First-principles data

DFT-r2SCAN predicts that Zn substituting for Mg in BaCa2Mg [P4/mmm] (1 in 8) has a N(E) within ~0.4 eV of E_F of 1.134 states/eV per atom.
DFT-PBEsol gives the neutral Vac_Al defect in ScRhGaAl₄ [P4/mmm, no. 123] (28-atom cell, from the pure elements) an E_f of 1.90 eV.
rev-vdW-DF2 predicts that the Br_Se defect (site 4 of 6) in HfZr₃Se₆Te₂ [Cm, no. 8] (1 in 24) (remark: doubtful: it includes the strain energy of another functional's geometry) has a substitutional energy of -0.27 eV.
DD-RSH-CAM predicts that the Ni_Cu defect in rhombohedral beta-CuCNS (1 in 8) has a calculated energy separation between the highest filled and lowest empty states of 0.000 eV, a cell spin magnetic moment of 1 Bohr magnetons and a largest on-site spin moment of 1.284 Bohr magnetons.